r²SCAN gives Ta2RuB2 (space group P4/mbm) a size of the Ru NMR quadrupolar coupling CQ of 20.9 MHz, a highest NQR transition frequency for Ru of 6.28 MHz, an electric field gradient Vzz at B of -0.23 ×10²¹ V/m², a (Vxx − Vyy)/Vzz at the B site of 0.77, a size of the B NMR quadrupolar coupling CQ of 0.224 MHz and a highest NQR transition frequency for B of 0.122 MHz.